First-principles data

Crystal; Symmetry; Theory; Remark; Result
Na2PdIn8; P4/mmm; r²SCAN; -; "average atomic basin volume of sodium from Bader analysis 9.1 Å3; average atomic basin volume of palladium from Bader analysis 22.0 Å3; average atomic basin volume of indium from Bader analysis 28.1 Å3"
CrWLa2C3; Cm, monoclinic; r²SCAN; -; ΔE_f -0.20 eV/atom
UTlNaS3; P21/m, monoclinic; r²SCAN+rVV10; -; "electric field gradient V_zz at Na 0.32 ×10²¹ V/m²; (V_xx − V_yy)/V_zz at the Na site 0.12; unsigned quadrupole coupling constant (QCC) of Na 0.794 MHz; highest-frequency Na NQR line 0.398 MHz; electric field gradient V_zz at Tl -7.46 ×10²¹ V/m²; (V_xx − V_yy)/V_zz at the Tl site 0.39"
VCs2Cl5F; I4mm, tetragonal; r²SCAN+U+rVV10; -; effective mass of electrons 14.00 m_0
Y6AuP2Se3; C2/m; r²SCAN; -; volume per atom 24.0 Å^3/atom
MgIn5Ga; P4/mmm; r²SCAN; -; "⟨q_Bader⟩(Mg) 1.43 e; ⟨q_Bader⟩(In) -0.24 e; ⟨q_Bader⟩(Ga) -0.21 e"
IrBa3O6; P4/mnc, tetragonal; r²SCAN; -; "⟨q_Bader⟩(Ba) 1.58 e; ⟨q_Bader⟩(Ir) 2.30 e; ⟨q_Bader⟩(O) -1.17 e"
Sn2TlCsF6; Amm2, orthorhombic; r²SCAN+rVV10; -; "hole effective mass along b 0.72 m_0; effective hole mass parallel to a 1.8 m_0; c-axis hole mass m_h,c 6.9 m_0"
La6Sb2PTe3; C2/m, monoclinic; r²SCAN+rVV10; -; PDOS(E_F) of tellurium 5p orbitals per eV per atom of Te 0.064
AlAuAg2F6; C2/m, monoclinic; r²SCAN shifted to the HSE06 gap; -; "long-wavelength refractive index 1.85; optical permittivity ε_opt 3.41; n at 589 nm 1.92; static electronic birefringence 0.258; optical birefringence at 589 nm 0.346; V-number 14"
Ba2TeS; R3m, rhombohedral; r²SCAN+rVV10 shifted to the HSE06 gap; -; "calculated optical absorption onset relative to E_g 0.30 eV; direct optical absorption onset E_onset at 10 μm⁻¹ 3.14 eV; α at 589 nm (direct transitions only) 0.00 per μm; ideal solar cell efficiency η (thickness L = 0.5 μm, direct absorption) 7.2 %"
NaTiVF6; C2/c; r²SCAN+U; -; "average atomic basin volume of sodium from Bader analysis 8.4 Å3; average atomic basin volume of titanium from Bader analysis 8.2 Å3; average atomic basin volume of vanadium from Bader analysis 10.8 Å3; average atomic basin volume of fluorine from Bader analysis 15.3 Å3"
Fr2IF; P4/nmm; HSE; -; "calculated minimum vertical gap between the valence and conduction bands 4.66 eV; calculated E_g^SOC 4.27 eV; calculated direct gap E_g,dir with spin-orbit coupling included 4.27 eV"
Hf3NiIr2ZnGa2; Amm2; r²SCAN; -; "⟨q_Bader⟩(Hf) 1.72 e; ⟨q_Bader⟩(Ni) -0.90 e; ⟨q_Bader⟩(Ir) -1.98 e; ⟨q_Bader⟩(Zn) -0.14 e; ⟨q_Bader⟩(Ga) -0.07 e"
BiNi2Sc2; P4/mbm, tetragonal; r²SCAN; -; D(E_F) with spin-orbit interaction 0.66 per eV per atom
MnMgP; P4/nmm, tetragonal; r²SCAN; metallic, and in good metals electrons carry most of the heat; "B/G 1.25; longitudinal elastic wave velocity (v_l) 6.01 km s⁻¹; transverse sound velocity 3.74 km s⁻¹; mean sound speed 4.12 km s⁻¹; characteristic Debye temperature Θ 493 K; κ_L,min 1.2 W/mK"